Crystal  Symmetry  Case  Method  Remark  Result  observed
Nb6SnSe8  No. 147  -  HSE06 hybrid DFT  doubtful: the average over energy may be far from the value at the Fermi level itself, and can even change the other way  density of states within about 0.4 eV of the Fermi energy 0.178 states/eV per atom  -
Co4Ga3Al  No. 123  (110) surface plane, 8.0 Å film  HSE06 hybrid DFT  -  density of states within about 0.2 eV of the Fermi energy 0.342 states/eV per atom  -
ScCo4Al8  No. 139  Vac_Co^{0}, 26-atom cell, from the pure elements  SevenNet-l3i5 (machine-learned potential)  -  defect formation enthalpy ΔH_f 2.0 eV  -
Hf5MoRu4  No. 123  -  PET-OMat-S (machine-learned potential)  -  bulk modulus B_0 186 GPa  -
La2AgSn2  -  (100) film, about 8 Å thick (on the ordered crystal's own axes), with Y for the outermost La  DFT (PBEsol)  -  mean distance to the closest neighbouring atom 3.014 Å; thickness excluding van der Waals radii 6.210 Å; d_NN between a substituted site and the rest of the film 3.113 Å  -
Zr2NiP2  No. 194  (11-20) surface plane, 5.6 Å film  DFT (PBEsol)  -  work function 4.1 eV  -
PbSnSeTe  No. 166  Bi_Te (next to 6 Pb), 1 in 8  r2SCAN meta-GGA  -  cell parameter a 4.421 Å; lattice parameter c 43.51 Å; average of the 6 shortest interatomic distances from the doping site 3.178 Å; ΔV_atom/V_atom -0.672 %  -
Ba2Se3  No. 36  (010) surface plane, 8.8 Å film  DFT (PBEsol)  -  electron affinity 3.8 eV  -
orthorhombic SiAs2  Pbam  sheet, 3 layers  r2SCAN+D4  -  calculated band gap E_g 1.4 eV  -
In2B2As3Sb  Cm  (010) surface, 5.6 Å film  MACE-MPA-0 (machine-learned potential)  -  surface formation energy 0.3 J/m²  -
Mg4CoIr3Sn4  No. 121  -  DFT-LDA  doubtful: it includes the strain energy of another functional's geometry  mixing enthalpy with respect to P4/nmm MgCoSn and P4/nmm MgIrSn 5.055 meV atom⁻¹  -
Sn2Ge3S2Se3  No. 8  Vac_Se^{0} (site 2 of 3), 30-atom cell  HSE06 hybrid DFT  -  calculated electronic gap between occupied and empty levels 0.000 eV  -
Pd4Au4Ag  No. 139  (100) surface plane, 12.7 Å film  HSE06 hybrid DFT  -  density of states within about 0.2 eV of the Fermi energy 0.353 states/eV per atom  -
SnZnO2  P-1  neutral Zn vacancy (site 1 of 2), 32-atom cell  HSE06 hybrid DFT  -  calculated largest spacing between adjacent energy levels near the Fermi level 1.725 eV; calculated electronic gap between occupied and empty levels 1.725 eV  -
PtCuAl4  No. 12  Pt_Al^{0} (next to 1 Cu and 3 Pt), 36-atom cell, from the pure elements  SevenNet-l3i5 (machine-learned potential)  -  defect formation enthalpy ΔH_f 0.2 eV  -
Al3As2Sb  No. 186  (10-10) surface plane, 3.6 Å film  DFT (PBEsol)  -  calculated minimum direct band gap 1.703 eV  -
GeBi2Te4  No. 166  W_Bi, 1 in 8  DD-r2SCANH  -  calculated largest spacing between adjacent energy levels near the Fermi level 0.512 eV; calculated electronic gap between occupied and empty levels 0.512 eV; total magnetic moment per cell 3 μ_B; maximum atom-resolved spin moment 2.150 μ_B  undoped GeBi2Te4 (R-3m): band gap = 0.23 eV
Pb5CdS6  No. 12  (100) surface plane, 10.1 Å film  HISS+SOC  -  calculated band gap E_g 1.5 eV  -
CrRh2  No. 63  (010) surface plane, 20.5 Å film  HSE12s  -  calculated band gap E_g 0.0 eV  -
Sr4SnO6  No. 167  -  r2SCAN meta-GGA  -  cell parameter a 9.912 Å; lattice parameter c 12.07 Å; crystal density 5.483 g cm⁻³; mean distance to the closest neighbouring atom 2.276 Å; mean nearest-neighbour (NN) distance of tin for a coordination number of 6 2.107 Å  -
Sc5Ru4Pt  No. 123  (101) surface plane, 12.5 Å film  r2SCAN meta-GGA  -  surface formation energy 2.3 J/m²  -
Y2ZnGa3  P3m1  (11-20) surface, 4.3 Å film  DFT (PBEsol)  -  surface formation energy 1.4 J/m²  -
BaAs2P  No. 12  (001) surface plane, 4.5 Å film  r2SCAN meta-GGA  -  calculated band gap E_g 0.4 eV  -
Nb2MoCo  No. 225  (110) surface plane, 6.6 Å film  optPBE-vdW  doubtful: it includes the strain energy of another functional's geometry  surface formation energy 2.4 J/m²  -
VW3N4  No. 44  (100) surface plane, 4.2 Å film  PBEsol+DMFT  -  largest lasting magnetic moment of any d shell in the paramagnetic regime 0.247 μ_B; maximum equal-time d-shell moment 1.791 μ_B; m*/m_band 1.047  -
B11 TiAu  P4/nmm  W substituting for Au, 1 in 16  optB88-vdW  -  density of states within about 0.4 eV of the Fermi energy 0.734 states/eV per atom  -
Ti8In2N4SeS  Imm2  -  PET-OMAD-S (machine-learned potential)  -  speed of sound (shear waves, polycrystal) 3.821 km/s; θ_D^el 534.3 K  -
LaAu2ZnAl  I-4m2  (100) surface, 8.4 Å film  MS-PBEl  -  work function 3.6 eV  -
Hf2Ni2AlSb  I-42d  -  r2SCAN meta-GGA  -  formation enthalpy -0.7 eV/atom  -
La2PtPd  -  (11-20) film, about 8 Å thick ({110} on the underlying cubic axes), with Lu for the outermost La  r2SCAN meta-GGA  -  work function 3.8 eV  -
Na2PtSe2  No. 36  Cd_Na (8-fold site), 1 in 12  DFT (PBEsol)  -  calculated largest spacing between adjacent energy levels near the Fermi level 0.510 eV; calculated electronic gap between occupied and empty levels 0.000 eV  -
Zn7S6Te  No. 1  P_S (site 5 of 6), 1 in 12  PET-OMat-S+D3(BJ) (machine-learned potential)  -  ΔE_sub 2.0 eV  -